First-principles data

Crystal; Space group; Case; Functional; Remark; Result
a-SiO2 with a surface OH coverage of 4.1 per nm²; -; full inhibitor layer of (diethylamino)trimethylsilane (bound by SiMe3(NEt2) + H* → SiC3H9* + C4H11N), inhibitor coverage 2.8 nm⁻² (molecules), 1.45 nm² cell; optB88-vdW//r2SCAN+rVV10; "r2SCAN+rVV10 missed its lab check on layers' densities and losses; one patch of a glass that a learned potential made; the slab has a lower form"; "mean reaction energy per molecule -1.01 eV; reaction energy of putting back the most weakly held molecule -0.76 eV"
gaseous GaMe(PH3); -; name: methyl(phosphine)gallium; ωB97M-V//ωB97X-D3(BJ); not checked against measurements; "vertical ionization energy 7.40 eV; adiabatic ionization energy 7.01 eV"
CH3C(CH)CH_ads → CH3C(C)CH_ads + H_ads on silicon-terminated Mo3Si(110); -; -; RPBE//rev-vdW-DF2; not checked against measurements; reaction energy (each species adsorbed separately) 0.46 eV
BN; F-43m; chlorine interstitial (Cl_{i}), atoms exchanged with reservoirs of the pure elements; r2SCAN with HSE06 band edges; "a lower state may be missing; not checked against measurements"; "formation energy with Fermi level in mid gap 18.36 eV; most stable charge with Fermi level in mid gap 1 e"